Ag₄HgGe₂S₇ (space group Cc), bismuth-for-sulfur substitution (site 2 of 7), 1 out of 14 by optB88-vdW (remark: doubtful) => total magnetization of the cell 0.221 μB, highest spin moment of any atom 0.075 μB
ScMnCo₂C (space group P2/m), gallium-for-cobalt substitution, 1 out of 12 by PBEsol => DOS within ~0.4 eV of E_F 0.773 states/eV per atom, spin polarization near the Fermi level -36.14 %, total magnetization of the cell 8.753 μB, highest spin moment of any atom 1.226 μB
NpCu₂Ge₂ (space group I4/mmm), (100)-oriented surface, t_film = 8.0 Å by EV93 => DOS within ~0.2 eV of E_F 1.005 states/eV per atom, spin polarization near the Fermi level 70.08 %, highest spin moment of any atom 4.175 μB
Ti₂Al₃ (space group P4/m), (110)-oriented surface, t_film = 4.4 Å by PBEsol => work function Φ 3.8 eV
NaCl-type RaO by PET-MAD-S 1.6 (machine-learned potential) => mean atomic volume 23 Å³/atom
Ag₂CrO₂ (space group P3̄m1), (101̄0)-oriented surface, t_film = 10.1 Å by HSE12s => highest spin moment of any atom 2.631 μB
V₆W₅Mo (space group Immm), (001)-oriented surface, t_film = 6.4 Å by HSE06 => DOS within ~0.2 eV of E_F 0.809 states/eV per atom
PuBr₃ (space group Cmcm), freestanding sheet, 1L by optPBE-vdW => net spin moment 1.2 μB per atom
Mg₁₂S₁₀TeSe (space group C2) by TPSS (remark: doubtful) => hole conductivity effective mass (directional harmonic mean) 0.924 m₀
InGa2Al2Sb5 (space group Cm) by HISS => computed VBM–CBM gap 1.5 eV
Fe₆CoPd₃Ni₂ (space group P4mm), lithium-for-palladium substitution (site 2 of 3), 16.7% Li-doped by BEEF-vdW => DOS within ~0.4 eV of E_F 0.850 states/eV per atom, spin polarization near the Fermi level -59.70 %, total magnetization of the cell 39.75 μB, highest spin moment of any atom 2.803 μB
Sr₂RhPtN (space group P4/mmm) by LDA => DOS within ~0.4 eV of E_F 0.430 states/eV per atom
TiVS₃ (space group P2₁/m), selenium-for-sulfur substitution (4-fold site), 1 out of 18 by r²SCAN+SOC (remark: doubtful: it includes the strain energy of another functional's geometry) => substitution energy E_sub 0.6 eV
MgGa₂SiN₄ (space group I4̄2m), (100)-oriented surface, t_film = 6.8 Å by r2SCAN => E_surf 3.5 J m-2
CaNi₂In₂ (space group I4/mmm), (100)-oriented surface, t_film = 8.6 Å by vdW-DF (remark: doubtful: it includes the strain energy of another functional's geometry) => E_surf 0.8 J m-2
ZrPdSi (space group P6̄2m), (101̄0)-oriented surface, t_film = 22.8 Å by r²SCAN+SOC (remark: doubtful: it includes the strain energy of another functional's geometry) => E_surf 2.3 J m-2
TaMnCo₂ (space group Fm3̄m) by MACE-MPA-0 (machine-learned potential) (remark: without LO-TO splitting) => highest phonon wavenumber at q = 0 (without LO–TO splitting) 217 cm^-1
Sn₂GeTe₄ (space group P1̄), neutral germanium monovacancy, 35-atom cell, μ_i = μ_i(pure element) by PET-OMat-S (machine-learned potential) => energy of formation 0.4 eV
Ti₂Pd₂Au₂InAl (space group P4̄m2), neutral aluminum monovacancy, 32-atom host supercell by HSE06 (remark: doubtful: the average over energy may be far from the value at the Fermi level itself, and can even change the other way) => DOS within ~0.4 eV of E_F 0.451 states/eV per atom
In4P3As (space group P3m1) by r2SCAN => computed VBM–CBM gap 0.7 eV
SnGeO₄ (space group C2/m), neutral germanium monovacancy, 36-atom cell, μ_i = μ_i(pure element) by r2SCAN => energy of formation 11.4 eV
La₃GaO (space group P4/mmm), (110)-oriented surface, t_film = 10.7 Å by r2SCAN => E_surf 0.7 J m-2
Mg₂CdZn₃S₆ (space group Cm), neutral cadmium interstitial, 24-atom host supercell by r²SCAN+SOC => computed widest DOS gap near the Fermi level E_F 1.311 eV, computed energy gap between occupied and unoccupied states 0.999 eV
Si4C (space group Imm2), As substituting for Si (site 2 of 5), 1 in 40 by PBEsol (remark: doubtful: it relaxed to a cell whose proportions differ from the given one's by over 8%) => substitution energy E_sub 1.3 eV
AgCu₄Al₂, thin film exposing the (100) face, thickness ≈ 8 Å, indices referred to the ordered cell, Ir substituted for the outermost Ag by HSE06 => DOS within ~0.2 eV of E_F 0.328 states/eV per atom
Mn₂As (space group F4̄3m), (110)-oriented surface, t_film = 5.8 Å by SevenNet-l3i5 (machine-learned potential) => E_surf 1.8 J m-2
double perovskite Sr₂CaMoO₆, vanadium-for-molybdenum substitution, 1 out of 4 by r²SCAN+D3(BJ)-ATM => total magnetization of the cell 1 μB, highest spin moment of any atom 0.237 μB
Ta₃Mo (space group C2/m), (100)-oriented surface, t_film = 9.2 Å by PBEsol => DOS within ~0.2 eV of E_F 0.943 states/eV per atom
ScSnTe (space group P4/nmm), (001)-oriented surface, t_film = 8.8 Å by PET-MAD-S 1.6 (machine-learned potential) => E_surf 0.4 J m-2
LaCu₂InO₄ (space group P3̄m1), (112̄0)-oriented surface, t_film = 3.6 Å by HSE06 => ionization energy 5.1 eV
Mg₂CdHgSe₄ (space group I4̄2m), gold-for-mercury substitution, 1 out of 4 by SevenNet-l3i5 (machine-learned potential) => substitution energy E_sub 0.8 eV
BaNiO2 (space group Cmcm), Ir substituting for Ni, 25% Ir by HSE06 => computed energy gap between occupied and unoccupied states 0.000 eV